optB88-vdW predicts that Cr3Si-type Mo3Si has a ΔV/V relative to rev-vdW-DF2, relaxed cells of 1.3 %.

r²SCAN predicts that a complex of carbon at a substitutional site and zinc at a substitutional site in Si (spin-polarized, total moment 1 μB at charge state -1 and 0 μB at charge state -2) (remark: such values missed their lab check) has a structural relaxation energy of the q = -1 state from the atomic positions of the q = -2 state of 0.06 eV, a dimensionless Huang–Rhys coupling constant S for the defect relaxing in charge state -1 from its charge -2 geometry of 2.8, an energy of the effective phonon mode at charge -1, 1D configuration coordinate for the -1/-2 transition of 21 meV, a structural relaxation energy of the q = -2 state from the atomic positions of the q = -1 state of 0.10 eV, a dimensionless Huang–Rhys coupling constant S for the defect relaxing in charge state -2 from its charge -1 geometry of 4.2 and an energy of the effective phonon mode at charge -2, 1D configuration coordinate for the -1/-2 transition of 25 meV.